First-principles data

GaAs, interstitial lithium atom neighboring substitutional copper on the gallium site, charge -1, atom: Li with 1 Cu at 2.38 Å, 3 Ga at 2.64 Å and 6 As at 2.69 to 2.91 Å, part of the defect
functional: DFT (r2SCAN)
ground-state Bader charge of Li: 0.84 e

MgO, interstitial hydrogen atom neighboring substitutional lithium on the magnesium site, charge 0, atom: Li with 1 H at 1.74 Å and 5 O at 1.85 to 2.31 Å, part of the defect
functional: DFT (r2SCAN)
ground-state Bader charge of Li: 0.84 e